{"formula": "alpha-Al2O3", "sg": "R-3c", "case": "C on Al's site next to Ge on Al's site, charge +1, spin 1/2, about C3 symmetry, nucleus: Al with 6 O at 1.84 to 1.97 Å, 2.84 Å from the atom with the most spin, mean of 3 alike", "xc": "PBEsol on HSE06 geometries", "²⁷Al CQ [MHz]": 5.52, "spin density integrated over the atom's Voronoi cell [electrons]": 0.002}
{"formula": "aluminum nitride", "case": "(Sc_Al + Ge_Al) complex, charge 0, spin 1/2, about C1 symmetry, nucleus: Al with 4 N at 1.87 to 1.90 Å, 3.17 Å from the atom with the most spin", "xc": "HSE06 hybrid DFT", "remark": "this charge is never the stable one", "²⁷Al CQ [MHz]": -2.19, "asymmetry parameter η": 0.40, "spin density integrated over the atom's Voronoi cell [electrons]": 0.010, "spin-up minus spin-down s occupation in the atom's PAW sphere [electrons]": 0.002, "integrated p spin density inside the atomic PAW sphere [electrons]": 0.002, "d-orbital spin population in the atom's PAW sphere [electrons]": 0.002}